Simulation summary

Crystal & Space group & System & Functional & Remark & Result \\
\hline
H-elimination step cyclo[C(CHC)CHCHCHCH]* → cyclo[C(CHC)CCHCHCH]* + H* on an Ru(0001) slab & - & - & rev-vdW-DF2 & - & transition-state C–H bond length for the bond being broken 1.68 Å; TS imaginary mode frequency with a frozen slab (absolute value) 846 cm^-1; q_Bader(ads) at the TS -1.06 e; ΔE_ZPE‡ for the forward reaction -0.20 eV \\
Mo(cyclo[CCHCHCHCHCH]) adsorbed on Si-terminated tetragonal MoSi2(112) precovered with 9.7 Si per nm² & - & periodic surface cell of 1.24 square nanometres & r²SCAN+rVV10//rev-vdW-DF2 & the same calculation in rev-vdW-DF2 missed its lab check on clean surfaces; the surface itself rearranges; the layer rearranges into a lower form than its reference; it binds differently on the clean surface & ΔE_ads relative to the clean surface (positive = weaker adsorption) 0.85 eV \\
bixbyite In2O3 & Ia-3 & interstitial Ru & hybrid DFT (HSE06) & a lower state may be missing; less sure for a partly filled d or f shell; the host's gap may be too narrow; this method missed its lab check & (+4/+3) thermodynamic transition level above the valence band edge 0.80 eV; (+4/+3) thermodynamic transition level below the conduction band edge 1.80 eV; (+3/+2) thermodynamic transition level above the valence band edge 1.55 eV; (+3/+2) thermodynamic transition level below the conduction band edge 1.05 eV \\
antipolar orthorhombic (Pbca) Hf0.5Zr0.5O2 with La on 3.12% of the cation sites, Y on 3.12% of the cation sites and compensating vacancies on 1.56% of the O sites & - & stress-free, one quasi-random Hf15Zr15LaYO63 cell & DFT (r2SCAN) & not checked against measurements & energy referenced to the polar Pca21 structure -11.5 meV per formula unit \\
amorphous InGaZnO4 of low density (5.24 g/cm³) & - & O atom (bonded to 2 Ga and 1 Zn; 3.43 Å from the defect) at an O vacancy (charge +2; the missing O was bonded to 1 In and 2 Zn; nearest metals Zn at 2.2 Å, In at 2.4 Å, Zn at 3.0 Å, Ga at 3.1 Å and Ga at 3.2 Å) & DFT (r2SCAN) & not checked against measurements; a learned potential made the glass; without the cell's charged background, about 0.2 eV higher per unit of positive charge; with the core hole its sign may differ & initial-state contribution to the O 1s binding energy shift from the average over O atoms in the defect-free film 0.57 eV; initial-state contribution to the O 1s binding energy shift, referenced to the same atom with no defect present 0.61 eV \\
a 4-atom Rh cluster on bare rutile TiO2(110) & - & unreacted with the surface & r²SCAN+rVV10 & this method missed its lab check; depends on the slab's thickness & energy of the heaped or upright form less the flat-lying form 0.17 eV \\
gas-phase dissociative ionization e⁻ + CH2=CMeCOOMe → CH3OC(O)CCH2⁺ (rearranged) + CH3 + 2 e⁻ & - & parent molecule: methyl methacrylate & PBE0-D3(BJ)//ωB97X-D3(BJ) & - & 0 K thermochemical threshold energy 12.33 eV \\
B-doped wurtzite Al0.67Sc0.33N with B on 8.33% of cation sites & - & (0001) film, equibiaxial strain -2%, one SQS realization (Al28Sc16B4N48), single polarization domain & DFT (r2SCAN) & the same calculation in r2SCAN+rVV10 missed its lab check & effective piezoelectric coefficient d33,f of a clamped film along the film normal 6.88 pm/V \\
Ni_Co in CoSi(100) (Co/Si-terminated, site depth 4.3 Å) & - & - & rev-vdW-DF2 & - & z(Ni) − z(top atoms of clean surface) -4.35 Å; off-center displacement of Ni 0.01 Å; closest nickel–silicon contact distance 2.35 Å; closest nickel–cobalt contact distance 2.68 Å; Bader effective charge of Ni -0.41 e; maximum relaxation distance of any host atom 0.03 Å \\
orthorhombic titanium disilicide (TiSi2) & Fddd & freestanding [100]-oriented nanowire, 0.75 nm in diameter,, a < b < c setting, 15 atoms per wire unit cell, composition Ti5Si10, T = 300 K, transport along the wire axis & PBEsol on rescaled r²SCAN geometries & not checked against measurements; partly reconstructed from the ideal cut & ballistic electrical conductance for a chemical potential shift of -0.2 eV 2.31 G₀; ballistic electrical conductance for a chemical potential shift of -0.1 eV 2.56 G₀; ballistic electrical conductance for a chemical potential shift of +0.1 eV 1.30 G₀; ballistic electrical conductance for a chemical potential shift of +0.2 eV 1.47 G₀ \\
wurtzite GaN & P63mc & O on N's site next to a vacancy of Ga, charge +1, spin 3/2, about Cs symmetry, nucleus: Ga with 4 N at 1.93 to 1.94 Å, 1.94 Å from the atom with the most spin, mean of 2 alike & hybrid DFT (HSE06) & a state with opposed spins is lower; the ground state is unsure; the isotropic part lacks core polarization & smallest-magnitude principal value of the ⁶⁹Ga hyperfine tensor -30.6 MHz; ⁶⁹Ga principal hyperfine coupling constant (second largest in magnitude) -33.3 MHz; principal value of A(⁶⁹Ga) with the greatest magnitude -34.3 MHz \\
zinc(II) oxide (ZnO) & - & sodium substituting for zinc, energetically preferred configuration in each charge state & DFT (r2SCAN) & not checked against measurements & lowest eigenvalue of the elastic dipole tensor in charge state -1, with the Fermi level at the VBM (positive for lattice expansion) 3.7 eV; second-largest principal value of the elastic dipole tensor P_ij at q = -1 with the Fermi level at the valence band edge (positive sign for expansion) 3.9 eV; most positive principal value of the elastic dipole tensor for charge state -1, Fermi level pinned at the VBM (positive for an expansive defect) 3.9 eV \\